Calculated properties

[LAK on r²SCAN geometries] InGaZnO4 in the amorphous phase, Ga atom (bonded to 4 O; 3.09 Å from the defect) at an O vacancy (charge +2; the missing O was bonded to 3 In and 1 Zn; nearest metals In at 2.2 Å, Zn at 2.3 Å, In at 2.4 Å, In at 2.6 Å and Ga at 3.1 Å) (remark: such values missed their lab check; a learned potential made the glass): ⁷¹Ga quadrupolar coupling constant C_Q = -18.5 MHz